DFT results

| crystal | space group | case | method | remark | isotropic part of the ²⁹Si hyperfine tensor [MHz] | anisotropic part b of the silicon-29 hyperfine interaction (where A∥ = a + 2b) [MHz] |
|---|---|---|---|---|---|---|
| beta-silicon nitride | #176 | substitutional Mg on the Si site, charge -1, spin 1/2, about Cs symmetry, nucleus: Si with 4 N at 1.73 to 1.74 Å, 3.34 Å from the atom with the most spin, mean of 4 alike | DD-PBE0 on HSE06 geometries | the isotropic part lacks core polarization | 3.26 | -0.54 |
| diamond cubic Si | Fd-3m | B on Si's site next to In on Si's site, charge -1, spin 1/2, about C3v symmetry, nucleus: Si with 4 Si at 2.36 Å, 5.69 Å from the atom with the most spin, mean of 3 alike | DD-PBE0 on HSE06 geometries | the isotropic part lacks core polarization | -5.78 | -1.73 |
| 4H-silicon carbide | - | substitutional Cr on the Si site, 4H polytype, charge -1, spin 3/2, on the quasi-cubic site of Si, about Cs symmetry, nucleus: Si with 4 C at 1.86 to 1.90 Å, 3.05 Å from the atom with the most spin, mean of 2 alike | DD-PBE0 on HSE06 geometries | the isotropic part lacks core polarization | -9.76 | -0.84 |
| α-quartz SiO2 | P3221 | Mg on Si's site next to interstitial H, charge 0, spin 1/2, about C1 symmetry, nucleus: Si with 4 O at 1.61 Å, 1.61 Å from the atom with the most spin | DD-PBE0 on HSE06 geometries | the isotropic part lacks core polarization | 23.2 | 0.52 |
| Si2N2O | Cmc21 | vacancy of N, charge -2, spin 1/2, about C1 symmetry, nucleus: Si with 1 O at 1.63 Å and 3 N at 1.72 to 1.74 Å, 5.13 Å from the atom with the most spin | PBEsol on HSE06 geometries | the isotropic part lacks core polarization | -49.3 | -1.72 |